Task: estimate the MVS result for monoclinic Zr$_{3}$In$_{2}$S$_{6}$ [C2/m, no. 12].
Answer: theoretical band gap 0.00 eV

Q: What does PET-OMat-S (machine-learned potential) give for rhombohedral Ga$_{7}$As$_{6}$Sb [R3m, no. 160] (+2% biaxial strain in the (0001) plane)?
A: The energy relative to the unstrained cell is 7.754 meV/atom and the mean in-plane stress, positive in tension is 2.406 GPa.

Q: What does rSCAN give for monoclinic Li$_{4}$SiGeS$_{6}$ [Cm, no. 8] (+3% biaxial strain in the (001) plane, other dimensions held)?
A: The theoretical band gap is 1.63 eV.

Q: What does AM05 give for trigonal Ti$_{3}$Si$_{5}$C$_{8}$ [P3m1, no. 156]?
A: The electron effective mass is 0.68 m_e.

Q: What does r2SCAN give for Nb2Ru3Sn2 [R3m] (+0.75% shear strain between [1-100] and [11-20])?
A: The theoretical band gap is 0.26 eV.

Task: estimate the SevenNet-0 (machine-learned potential) result for rhombohedral Ti$_{4}$Ru [R$\bar{3}$m, no. 166].
Answer: volume 16.1 Å³/atom

Q: What does PBEsol give for cubic ordered Hf$_{0.5}$Zr$_{0.5}$Co$_{2}$ [F$\bar{4}$3m, no. 216]?
A: The volume is 13.0 Å³/atom.

Task: estimate the HSE06 result for orthorhombic zinc metasilicate [Ibam, no. 72] (remark: doubtful: a label or description may not fit the structure that was computed).
Answer: theoretical smallest direct gap 5.577 eV

Task: estimate the r2SCAN result for tetragonal Ba$_{3}$GeO$_{4}$ [P4/mmm, no. 123].
Answer: hole mass (harmonic mean over directions) 0.410 m_e and median energy of the optical transitions 5.442 eV

Q: What does MACE-MPA-0 (machine-learned potential) give for monoclinic Sn$_{5}$CdSe$_{6}$ [C2/m, no. 12]?
A: The bulk modulus is 47 GPa.

Q: What does r2SCAN give for tetragonal Nb$_{3}$Fe [P4/mmm, no. 123]?
A: The magnetic moment is 0.30 μB/atom.

Task: estimate the WC result for cubic stannous telluride [Pm$\bar{3}$m, no. 221].
Answer: density of states within about 0.2 eV of the Fermi level 0.699 states/eV per atom and mean Fermi velocity 8.123 10⁵ m/s